First-principles data

When gaseous SbH(tBu)2 (name: bis(tert-butyl)hydridoantimony) is calculated with ωB97X-D3(BJ), the net atomic charge of antimony in the Hirshfeld scheme is 0.20 e, the charge from Hirshfeld population analysis on the lone H bound to the central Sb is -0.07 e and the Hirshfeld charge on each tert-butyl ligand is -0.07 e.